DFT results

With PBEsol ΔSCF on r²SCAN+rVV10 geometries, we obtain for a Hf atom (in C9H17HfN2O3; bonded to 2 N and 5 C, and to 2 O of the surface) of the adsorbed product of the step O-Hf(C5H5)(NMe2)2* + O3 → O-Hf(C5H5)(NMe2)(NMeCH2-OOOH)* (earlier: HfCp(NMe2)3 binds at O-H and loses NMe2 as HNMe2) on surface-hydroxylated m-HfO2(-111) (2.3 OH_t and 2.3 OH_br per nm²) (adsorbed at a surface density of 0.76 × 10¹⁴ per cm²) (remark: its lab check passed, but had no case like this; its calibration, in a metal, may not carry over; the product may have lower forms; less sure for a transition metal in a compound) a BE(Hf 4f7/2) relative to E_vac of the surface prior to adsorption (single-line experimental calibration) of 20.89 eV.